| crystal | symmetry | case | theory | remark | result |
|---|---|---|---|---|---|
| barium germanide Ba2Ge | Pnma, orthorhombic | germanium vacancy defect | r²SCAN with HSE06 band edges | further charges may be stable | (+2/+1) defect level above the top of the valence band 0.30 eV; (+2/+1) defect level below the bottom of the conduction band 0.02 eV; (+1/0) defect level above the top of the valence band 0.31 eV; (+1/0) defect level below the bottom of the conduction band 0.00 eV |
| c-diindium trioxide | - | complex formed by molybdenum on the indium site and magnesium on the indium site | HSE06 | at or just beyond a band edge in HSE06 | (+1/0) defect level above the top of the valence band 2.76 eV; (+1/0) defect level below the bottom of the conduction band -0.16 eV |
| 4H-carborundum | P6_3mc, hexagonal | complex formed by scandium on the silicon site and germanium on the silicon site | r2SCAN | at or just beyond a band edge in HSE06 | (+1/0) defect level above the top of the valence band -0.19 eV |
| Ga5As3Se3 | Pmm2 | As on Se's site, site 2h at 0.5 0.35 0.28 | DD-RSH-CAM | further charges may be stable | (0/-1) defect level above the top of the valence band 0.42 eV; (0/-1) defect level below the bottom of the conduction band 1.28 eV |
| AgCuCdGeSe4 | I-4, tetragonal | fluorine on the selenium site | HSE06 | - | (+1/0) defect level above the top of the valence band 0.81 eV; (+1/0) defect level below the bottom of the conduction band 0.00 eV |
| barium lanthanum tantalum oxide Ba2LaTaO6 | C2/m, monoclinic | zirconium on the lanthanum site | DD-RSH-CAM | - | (+1/0) defect level above the top of the valence band 6.11 eV; (+1/0) defect level below the bottom of the conduction band 0.19 eV |
| magnesium tungsten oxide Mg3WO6 | R-3, rhombohedral | antisite tungsten on the magnesium sublattice | HSE06 | - | (+4/+3) defect level above the top of the valence band 2.66 eV; (+4/+3) defect level below the bottom of the conduction band 2.14 eV; (+3/+2) defect level above the top of the valence band 3.06 eV; (+3/+2) defect level below the bottom of the conduction band 1.75 eV; (+2/+1) defect level above the top of the valence band 3.51 eV; (+2/+1) defect level below the bottom of the conduction band 1.30 eV |
| alpha-quartz silicon(IV) oxide | - | oxygen divacancy | HSE06 | at or just beyond a band edge in HSE06 | (-1/-2) defect level above the top of the valence band 7.91 eV; (-1/-2) defect level below the bottom of the conduction band -0.13 eV |